Calculated properties

TaRhAu in I4mm, -2.4% biaxial strain in the (001) plane
functional: r²SCAN
N(E) within ~0.2 eV of E_F: 0.527 states/eV per atom
average Fermi velocity: 4.128 10⁵ m/s
total energy per atom referenced to zero strain: 22.80 meV atom⁻¹
mean biaxial stress (tension positive): -9.262 GPa

Ag1 Pd1 Zr1 in I4mm
functional: rMS-RPBEl
N(E) within ~0.2 eV of E_F: 0.420 states/eV per atom
average Fermi velocity: 4.906 10⁵ m/s

Al1 O1 Zr3 in Cmcm, +1.5% (001) biaxial strain, out-of-plane dimension fixed
functional: r²SCAN
N(E) within ~0.2 eV of E_F: 0.518 states/eV per atom
total energy per atom referenced to zero strain: 7.705 meV atom⁻¹
mean biaxial stress (tension positive): 4.642 GPa

S1 Sc2 Te1 in R3m, under biaxial strain of +1% in the (10-10) plane
functional: LDA
remark: doubtful: the k-mesh, or the interpolation on it, may be too coarse
N(E) within ~0.2 eV of E_F: 0.249 states/eV per atom
average Fermi velocity: 2.673 10⁵ m/s

RhCu2Al3 in P-3m1
functional: HSE06
N(E) within ~0.2 eV of E_F: 0.171 states/eV per atom

Ga1 Ni3 in I4/mmm
functional: TASK
N(E) within ~0.2 eV of E_F: 1.169 states/eV per atom
average Fermi velocity: 2.027 10⁵ m/s

Cu1 In1 Pd2 in P4/mmm
functional: LDA
N(E) within ~0.2 eV of E_F: 0.212 states/eV per atom

Al2 In1 Zr1 in P4/mmm
functional: HSE06
N(E) within ~0.2 eV of E_F: 0.465 states/eV per atom
Voigt–Reuss–Hill shear modulus: 45.89 GPa
E_VRH: 119.1 GPa
C11: 143.9 GPa
C12: 95.14 GPa
C13: 58.10 GPa

HfMnCoRh in F-43m, +1% uniaxial strain along [001]
functional: GGA-PBEsol
N(E) within ~0.2 eV of E_F: 0.526 states/eV per atom
average Fermi velocity: 3.120 10⁵ m/s
spin polarisation in the vicinity of the Fermi level: 7.25 %
max. atomic spin moment m_s: 3.428 Bohr magnetons
total energy per atom referenced to zero strain: 0.245 meV atom⁻¹
uniaxial stress (+ tensile, − compressive): 0.598 GPa

Cr1 Rh3 in Pm-3m, under biaxial strain of +1% in the (001) plane
functional: r²SCAN
N(E) within ~0.2 eV of E_F: 1.027 states/eV per atom
average Fermi velocity: 4.945 10⁵ m/s
spin polarisation in the vicinity of the Fermi level: 23.31 %
max. atomic spin moment m_s: 2.724 Bohr magnetons

Ag4 Bi1 Ni4 in I4/mmm
functional: HSE12s
N(E) within ~0.2 eV of E_F: 0.254 states/eV per atom
spin polarisation in the vicinity of the Fermi level: -8.00 %
max. atomic spin moment m_s: 1.030 Bohr magnetons

monoclinic NbTe2, uniaxially strained by +0.75% along [010]
functional: r²SCAN
N(E) within ~0.2 eV of E_F: 0.415 states/eV per atom
total energy per atom referenced to zero strain: 0.332 meV atom⁻¹
uniaxial stress (+ tensile, − compressive): 0.586 GPa

NbBSe in R-3m
functional: rev-vdW-DF2
N(E) within ~0.2 eV of E_F: 0.243 states/eV per atom

Rh8 V1 in I4/mmm
functional: HSE06
remark: doubtful: the average over energy may be far from the value at the Fermi level itself, and can even change the other way
N(E) within ~0.2 eV of E_F: 0.679 states/eV per atom

Co3 Pt2 in P-3m1, +1.5% (0001) biaxial strain, out-of-plane dimension fixed
functional: WC
N(E) within ~0.2 eV of E_F: 1.028 states/eV per atom
spin polarisation in the vicinity of the Fermi level: -39.13 %
max. atomic spin moment m_s: 1.890 Bohr magnetons

Pt3 Sc4 Zn1 in P4/mmm, +1.6% (001) biaxial strain, out-of-plane dimension fixed
functional: r²SCAN
N(E) within ~0.2 eV of E_F: 0.484 states/eV per atom
mean biaxial stress (tension positive): 4.368 GPa